Calculated properties

## H2O2/Mo(110), clean surface, coverage 0.89 per nm², reacted: split into 2 × OH (on Mo), 1 O-O bond opened
r2SCAN+rVV10 results
shortest bond from adsorbate O to surface Mo: 2.14 Å